Calculations on CH₃N(CH)CH₃(ads) → CH₃N(C)CH₃(ads) + H(ads) on NiAl(110) with mixed Al/Ni termination with rev-vdW-DF2 yield a C-H bond length in the transition state (breaking bond) of 1.54 Å, an imaginary frequency of the transition state (magnitude, rigid slab) of 695 cm^-1, a q_Bader(ads) at the TS of -0.58 e and a ΔZPE‡ (forward) of -0.15 eV. Calculations on an O atom (bonded to 2 Si at 1.64 to 1.66 Å and 1 In at 2.43 Å; 5.4 Å from the defect's centre; 3.0 Å into the amorphous SiO2 from the interface) at an O vacancy (charge 0; 1.3 Å into the amorphous InGaZnO4 from the interface) in a stack of a-SiO₂-coated a-InGaZnO₄ with PBEsol ΔSCF on HSE06 geometries (remark: atoms' shifts narrowly missed their lab check; one small model of the interface; includes a wider rearrangement of the stack; includes this model's interface dipole) yield an O 1s core-level shift with respect to the mean binding energy in the interior of a-InGaZnO₄ without the defect of 1.87 eV, an initial-state component of the O 1s binding-energy shift, referenced to the average peak position inside the pristine a-InGaZnO₄ of 0.33 eV and a screening contribution to the O 1s binding-energy shift with respect to the average inside the a-InGaZnO₄ without the defect of 1.54 eV. Calculations on an O vacancy near the interface of amorphous Al2O3 on amorphous InGa3Zn2O8 (0.7 Å into the amorphous Al2O3 from interface 1, at a site bonded to 3 Al) with HSE06 (remark: one site in one model; one charge is only metastable; a lower structure may be missing; this method missed its lab check) yield a thermodynamic transition level ε(+2/+1) relative to the valence band maximum of amorphous InGa₃Zn₂O₈ of 4.56 eV, an E_CBM(a-InGa₃Zn₂O₈) − ε(+2/+1) of -1.70 eV, a thermodynamic transition level ε(+2/+1) relative to the valence band maximum of amorphous Al₂O₃ of 4.29 eV, an E_CBM(a-Al₂O₃) − ε(+2/+1) of 1.15 eV, a thermodynamic transition level ε(+2/0) relative to the valence band maximum of amorphous InGa₃Zn₂O₈ of 3.95 eV and an E_CBM(a-InGa₃Zn₂O₈) − ε(+2/0) of -1.09 eV. With HSE06, we obtain for interstitial Zn in Si2CN4 (space group Aea2) (remark: a lower state may be missing; the host's gap may be too narrow; this method missed its lab check) a transition level (2+/0) above Ev of 2.71 eV and a transition level (2+/0) below Ec of 3.10 eV. Calculations on adsorption of NH₂ on Ta-terminated θ-TaN(0001) (bare) (coverage 1.12 per nm², reacted: split into NH (on Ta) and H (on Ta), 1 N-H bond opened) with rev-vdW-DF2 (remark: the same calculation in r2SCAN+rVV10 missed its lab check; the surface is metastable, as it has a lower form; other products may be lower) yield a reactive adsorption energy from the gas (negative if exothermic) of -6.38 eV. With r2SCAN-D4/SMD//B3LYP-D4, we obtain for the aqueous-phase attack of the OH⁻ ion that cleaves the Si–N bond of Si(OH)₃-NH₂ (a cluster representing silicon nitride) (3 added explicit waters, c(etchant) = 1 mol/L, along the associative path) (remark: this method missed its lab check; the change with temperature is unreliable; ωB97M-V's Si-N barriers are far below those from measured etch rates) a log10 of the per-bond transition state theory rate in s⁻¹ at 80 °C in 1 M etchant of 5.4. Calculations on a selenium-on-oxygen substitution in monoclinic hafnia (space group #14) (O site in a shell of 3 Hf, mean radius 2.08 Å, charge states +6 and +5 with net moments of 0 μB and 1 μB respectively, the +5 state being metastable) with HISS (remark: it has rearranged away from the named sites; one charge is never the lowest (negative U); an unsure charge correction; this method missed its lab check) yield a transition level (6+/5+) above Ev of 2.48 eV and a transition level (6+/5+) below Ec of 4.10 eV. Calculations on the reaction CoBr* + Cl* → Co vacancy + CoClBr(g) at a top Co atom (originally bonded to 5 Cl) on CoCl2(10-14) (1.49 nm² cell) with rev-vdW-DF2//r2SCAN+rVV10 (remark: not checked against measurements) yield an E_des(etch product) of 2.14 eV. With HSE06 on r2SCAN geometries, we obtain for an O atom (bonded to 4 In; 2.74 Å from the defect) at an O vacancy holding one H (charge -1; as H on metal; the missing O was bonded to 2 In and 1 Ga; nearest metals In at 1.7 Å, In at 1.8 Å, In at 2.1 Å, In at 3.0 Å and In at 3.6 Å) in amorphous multicomponent oxide with In, Ga and Zn cations in a mole ratio of 4:1:1 (remark: such values missed their lab check; a learned potential made the glass; it may ionize in a larger cell; metals trap two of the electrons, and in HSE06 such forms are almost never as stable as charge +1) a ¹⁷O quadrupole coupling constant (C_Q) of 3.37 MHz. Calculations on the reaction [C11H19O2]* + HfCp(NMe2)3 → NMe2* + [C11H19O2]Hf(C5H5)(NMe2)2* (HfCp(NMe2)3 = (cyclopentadienyl)tris(dimethylamido)hafnium) at a full inhibitor layer of 2,2,6,6-tetramethyl-3,5-heptanedione (enol) (bound by Hthd → C11H19O2* + ½ H2; 1.9 per nm²) on pristine Ru(0001) (slab cell with a surface area of 1.57 nm²) with rev-vdW-DF2//r2SCAN+rVV10 (remark: not checked against measurements; from a constrained structure, not a true saddle) yield a ΔE‡ relative to the separated reactants of 2.65 eV and a transition-state energy relative to the adsorbed state of 3.25 eV. With r2SCAN-D4//ωB97X-D3(BJ), we obtain for gaseous BEt3 (name: triethylborane) (remark: this method's mean absolute error is over its lab check's limit) a vertical ionization potential of 9.42 eV. With PBEsol ΔSCF on r2SCAN+rVV10 geometries, we obtain for a surface Ge atom (bonded to 4 Ge, and to Hf of the adsorbate; 1.7 Å below the adsorbate-free surface's top heavy atom) beside the adsorbed product of the step Hf(NMe2)4 → Hf(NMe2)3* + NMe2* on bare Ge(100) p(2×2) surface with tilted dimers (adsorbate coverage of 0.78 per nm²) (remark: its lab check passed, but had no case like this; a 3p hole stands in for the 3d one; the product may have lower forms) a Ge 3d5/2 binding energy (referenced to the vacuum level of the adsorbate-free surface, calibrated to one measured line) of 33.74 eV and a germanium 3d5/2 core-electron binding energy shift (ΔCEBE) from the same level in the substrate of -0.08 eV.